compound, case, functional, remark, 0 K thermochemical limit for the reaction [eV]
gas-phase dissociative electron attachment e⁻ + Si2H5(NiPr2) → SiH3SiHN(CH(CH3)2)2 + H⁻, parent molecule: (diisopropylamino)disilane, B2GP-PLYP-D3(BJ)//ωB97X-D3(BJ), not checked against measurements, 3.02